When the (010) face of CrN₃Zr₂ (Immm, #71) (4.5 Å thick film) is calculated with HISS, the net magnetic moment is 0.5 μB/atom.